compound; space group; system; theory; remark; result
AgPd2Sc2; P4/mbm; -; HISS; -; computed bandgap energy 0.00 eV
C2HfZr; P-3m1; V_C^0 (next to 6 Zr), 36-atom cell; HISS; -; near-Fermi-level density of states (DOS, window half-width ≈ 0.4 eV) 0.093 states/eV per atom
C3NH5Br; P-1; sheet, 1 layer; r2SCAN+D3(BJ); doubtful; average electron effective mass 2.25 m0
CaTi2O4-type magnesium aluminum oxide; -; Co_Al, 1 in 20; r²SCAN; -; "net magnetic moment of the simulation cell (spin only) 4 μ_B; maximum local spin moment 2.974 μ_B"
FeNiPt2; I-4m2; -; MS-B86bl; -; computed bandgap energy 0.00 eV
Ag3Pt13; Amm2; Zn_Ag (next to 1 Ag and 11 Pt), 1 in 6; r²SCAN; -; "a-axis length 7.928 Å; b 7.941 Å; lattice parameter c 7.856 Å; average distance from the dopant site to its 12 nearest neighbors 2.767 Å; relative change in volume per atom -0.684 %"
AsN4O4Sb3; P1; -; r²SCAN; -; average bond length from As to its 4 closest atoms 1.756 Å
ZnTa2N4; Fd-3m; -; mBEEF; -; average volume per atom 11.9 Å³/atom